Computed values

tetragonal BaF5Y in P4/mmm, substitutional Gd impurity at the Y site (GdY), substituted fraction x = 1/4; PBEsol+SOC; M_tot per cell 6.955 Bohr magnetons; max. atomic spin moment m_s 6.752 Bohr magnetons; maximum absolute site-resolved orbital moment m_orb 0.014 Bohr magnetons
Mg4Zn4Te3Se5 in P1; PBEsol; harmonic mean of the directional hole effective masses 0.372 m_e; enthalpy of mixing ΔH_mix from the Pm end members MgZnTe2 and MgZnSe2 13.21 meV atom⁻¹
La2Au4ZnGa3 in C222, Y substituting for La, 1 in 6; HSE06 (remark: doubtful: it includes the strain energy of another functional's geometry); energy of substitution 0.4 eV
cubic Ta3W5 in Im-3m, substitutional vanadium impurity at the Ta site, substituted fraction x = 1/12; r2SCAN; energy of substitution 0.2 eV
MgPtAl5 in P4/mmm, neutral Mg-on-Pt antisite, 28-atom cell; HSE06; average DOS within approximately ±0.4 eV of the Fermi level 0.292 states/eV per atom
tetragonal Pb4Se2SnTe3 in I4mm; HSE06; theoretical lowest direct band-gap energy E_dir 0.483 eV
Mo3VTeSSe6 in Pm; r2SCAN (remark: doubtful: it includes the strain energy of another functional's geometry); E_form -0.7 eV atom⁻¹
tetragonal CGeSi (110) surface in I41md, slab thickness = 5.9 Å; r²SCAN+SOC; average DOS within approximately ±0.4 eV of the Fermi level 0.324 states/eV per atom
LaNiAl4Ge2 in R-3m; PBEsol; average DOS within approximately ±0.4 eV of the Fermi level 0.255 states/eV per atom
tetragonal Al5Pd in I4/mcm, substitutional Ga impurity at the Al site (GaAl) (9-fold site), substituted fraction x = 1/40; r2SCAN; lattice parameter along the a axis 6.364 Å; lattice constant c 9.948 Å; average bond length at the dopant site (9 nearest neighbors) 2.785 Å; relative change in volume per atom -0.010 %
BiF6Fr2, (10-11) surface slab, approximately 8 Å thick, indexed in the unit cell of the ordered structure; PBEsol; average DOS within approximately ±0.2 eV of the Fermi level 0.566 states/eV per atom
rhombohedral AsF6K (11-20) surface in R-3m, slab thickness = 15.0 Å; HISS; electron affinity χ 2.9 eV
monoclinic Ca3GeSiSr in Pm; r2SCAN; harmonic mean of the directional hole effective masses 0.468 m_e; enthalpy of mixing ΔH_mix from the Pmc21 end members SrCa3Ge2 and SrCa3Si2 -0.013 meV atom⁻¹
rhombohedral CrRbSe2 in R3m; PBEsol+U; max. atomic spin moment m_s 3.316 Bohr magnetons
rhombohedral Al2Ga3In2P7 in R3m; PBEsol; E_form -0.4 eV atom⁻¹
cubic Cu2MgY in Fm-3m, substitutional Sc impurity at the Y site (ScY), substituted fraction x = 1/8; BEEF-vdW (remark: doubtful: it includes the strain energy of another functional's geometry); energy of substitution 0.1 eV